compound; space group; case; functional; remark; IP [eV]
ordered InP0.4As0.6 (100) surface; C2; 14.2 Å thick layer; r²SCAN; -; 4.8
CuKSe (11-20) surface; P63/mmc; 8.2 Å thick layer; HSE12s; -; 4.7
GaBN2 (11-20) surface; P3m1; 4.3 Å thick layer; r²SCAN; -; 5.4
Zn2In2O5; R3m; (11-20) surface, 5.2 Å film; N12; -; 5.3
RbAu3Si; R3m; (11-20) surface, 6.8 Å film; HSE06; -; 3.7
YTlSSe; P63mc; (11-20) surface, 4.0 Å film; HSE06; -; 5.9
PbCsAs (010) surface; R3m; 10.9 Å thick layer; r2SCAN+rVV10; -; 3.2
Co2CdF6 (10-10) surface; P-31m; 9.0 Å thick layer; r2SCAN+rVV10; -; 5.7
Hf3S2SeTe3; -; neutral S vacancy in a sheet, 36-atom cell; HSE06; doubtful: the k-mesh, or the interpolation on it, may be too coarse; 4.5
CdPbBr2I2; C2/m; 2D form, 3L; r2SCAN+rVV10; -; 6.7
thallium(III) oxychloride; Pmmn; 2D form, 3L; r2SCAN+D3(BJ); -; 7.8
SnAgScS3 (010) surface; Cmcm; 13.7 Å thick layer; HISS; -; 5.7
Mg5SrP4 (11-20) surface; P-3m1; 8.4 Å thick layer; r²SCAN; -; 4.5
In2Al3Sb5; I-4m2; (100) surface, 4.5 Å film; AM05; -; 4.8
Hf3Ca2O8 (110) surface; C2/m; 10.9 Å thick layer; N12; -; 5.8
AgScCs2F6 (110) surface; Fm-3m; 12.6 Å thick layer; r2SCAN+rVV10; -; 6.2
Mn2CrSrF8 (100) surface; Cmmm; 7.0 Å thick layer; r2SCAN+rVV10; not the ground state; 3.9
cotunnite lead dichloride (001) surface; Pnma; 19.9 Å thick layer; TASK; -; 7.6
Sc4C2SSe; P-6m2; (11-20) surface, 5.2 Å film; r²SCAN; -; 4.2
SrSnS2; P21/m; (100) surface, 12.6 Å film; SCAN+rVV10; -; 4.8
KHS; R3m; (11-20) surface, 4.9 Å film; r2SCAN+rVV10; -; 5.2
HBiSe2O6; Cmc21; sheet, 3 layers; HSE06+D3(BJ); doubtful; 5.9
In5S7 (110) surface; C2/m; 7.2 Å thick layer; r2SCAN+SOC; -; 5.2
ZrCu2S3; P21/m; 2D form, 2L; HSE06+D3; doubtful: the cells may differ in a second way, such as a distortion that only some of them made, so their differences needn't come from the stated change; 5.8